With DFT (r2SCAN), we obtain for tetragonal TiTa$_{2}$Al$_{2}$ (space group P4/mbm) a computed E$_{g}$ of 0.00 eV.

With DFT (r2SCAN), we obtain for orthorhombic Ca$_{2}$Pd$_{2}$Au (space group Immm) an interband contribution to ε$_{2}$ at 0.5 eV of 26, an interband contribution to ε$_{2}$ at 0.75 eV of 22, an interband contribution to ε$_{2}$ at 1 eV of 24, an interband contribution to ε$_{2}$ at 1.25 eV of 20, an interband contribution to ε$_{2}$ at 1.5 eV of 13 and an interband contribution to ε$_{2}$ at 2 eV of 10.

With r2SCAN+rVV10 shifted to the HSE06 gap, we obtain for triclinic C$_{17}$H$_{12}$N$_{2}$O$_{4}$ (space group P$\bar{1}$) a refractive index n (λ → ∞) of 1.84, an ε$_{∞}$ of 3.37, a n(589 nm) of 1.91, a birefringence in the long-wavelength limit of 0.482, a Δn(589 nm) of 0.579 and a ν$_{d}$ of 13.

Calculations on trigonal ordered Zr$_{0.25}$Ti$_{0.75}$Sb$_{0.5}$As$_{0.5}$ (space group P3m1) with DFT (r2SCAN) yield a R(450 nm) of 48 %, a R(550 nm) of 47 %, a R(633 nm) of 50 % and a R(650 nm) of 49 %.

Calculations on tetragonal MgRh$_{3}$In$_{2}$ (space group P4/mmm) with DFT (r2SCAN) yield a volume-normalized absorption cross section of a small nanosphere in water (400–700 nm) of 20 μm²/μm³ and a volume-normalized absorption cross section of a small nanosphere in water (700–1350 nm) of 6.0 μm²/μm³.

With DFT (r2SCAN), we obtain for La2P4O13 (space group C2/c) a splitting of the top two valence bands of 0.00 eV.

With DFT (r2SCAN), we obtain for TlBH4 (space group F-43m) a formation energy from the elements of -0.08 eV atom⁻¹.

Calculations on monoclinic LaPdGa$_{11}$ (space group C2/m) with DFT (r2SCAN) yield a width of the photon-energy range with hyperbolic dispersion of 0.00 eV and a mean ε2 over 800–2500 nm (interband only, no Drude term) of 95.

With r2SCAN+rVV10, we obtain for recoil-free γ-ray resonance absorption by antimony-121 in monoclinic Sr$_{4}$PdBi$_{2}$Sb$_{2}$ (space group C2/m) a Sb Mössbauer shift δ (w.r.t. InSb) of 1.07 mm/s, a signed quadrupole coupling constant (QCC) of Sb of -5.97 mm/s, a Sb-site V$_{zz}$ of 13.6 ×10²¹ V/m² and a η of the EFG at Sb of 0.31.

Calculations on monoclinic Mn$_{5}$Co (space group C2/m) with DFT (r2SCAN) yield a density of states at the Fermi energy of 0.50 per eV per atom.

With DFT (r2SCAN), we obtain for rhombohedral Ta$_{2}$Cr$_{3}$Si (space group R$\bar{3}$m) (remark: metallic, and in good metals electrons carry most of the heat) a Pugh's ductility index (B/G) of 1.76, a longitudinal elastic wave velocity (v$_{l}$) of 6.35 km s⁻¹, a transverse sound velocity of 3.61 km s⁻¹, a v$_{m}$ of 4.01 km s⁻¹, a Debye temp. of 500 K and a minimal lattice thermal conductivity (k$_{min}$) of 1.3 W/m·K.

With DFT (r2SCAN), we obtain for orthorhombic ScPdGa (space group Pnma) an elastic stiffness C11 of 118 GPa, an elastic stiffness C12 of 80.2 GPa, an elastic stiffness C13 of 94.6 GPa, an elastic stiffness C22 of 213 GPa, an elastic stiffness C23 of 108 GPa and an elastic stiffness C33 of 200 GPa.